Computed values

PBE0 run on LiHg2BSe4 (I-4), -3% biaxial strain in the (001) plane finished: calculated direct gap E_g,dir = 2.433 eV, E_strained − E_unstrained = 10.42 meV/atom, average in-plane stress (tensile positive) = -2.530 GPa
GFN1-xTB (tight binding) run on TiIr₇ (Fm3̄m), under biaxial strain of +2% in the (001) plane, other dimensions fixed finished: lowest optical phonon frequency at Γ (imaginary shown as negative) = 72.23 1/cm
revTPSS run on SnGe₃ (R3m) finished: calculated band gap = 0.00 eV
PBEsol run on T′-La₂CuO₄ (I4/mmm) finished: DOS within ~0.2 eV of E_F = 0.126 states/eV per atom
r²SCAN run on Ti₂Sn (P6₃/mmc) finished: elastic modulus C33 = 264.7 GPa, elastic modulus C44 = 56.63 GPa, ν_VRH = 0.270, speed of sound (longitudinal, polycrystalline) = 5.702 km s⁻¹, transverse elastic wave velocity in the polycrystal = 3.199 km s⁻¹, Debye temperature from elastic wave velocities = 403.0 K
HSE12s run on dhcp Pd (P63/mmc), +1.6% uniaxial strain along [11-20] finished: lowest optical phonon frequency at Γ (imaginary shown as negative) = 30.12 1/cm
r2SCAN-L run on CaLaPdAg (F4̄3m) finished: formation energy per atom = -0.50 eV atom⁻¹
MACE-MPA-0 (machine-learned potential) run on Cd7Se6Te (R3m) finished: formation energy per atom = -0.61 eV atom⁻¹
WC run on TiHfZr₂ (Cmmm) finished: DOS within ~0.2 eV of E_F = 1.547 states/eV per atom, mean magnitude of the group velocity on the Fermi surface = 4.033 10⁵ m/s
PET-MAD-S 1.6 (machine-learned potential) run on Cr₂Co (Fd3̄m), -0.5% (111) biaxial strain finished: E_strained − E_unstrained = 0.760 meV/atom, average in-plane stress (tensile positive) = -2.124 GPa
MACE-MPA-0 (machine-learned potential) run on CdZnSSe (Pmm2), under biaxial strain of +2.4% in the (001) plane, other dimensions fixed finished: E_strained − E_unstrained = 9.003 meV/atom, average in-plane stress (tensile positive) = 2.287 GPa
PET-OMat-S (machine-learned potential) run on ZrW₂MoSi₈ (Pmmm) finished: formation energy per atom = -0.36 eV atom⁻¹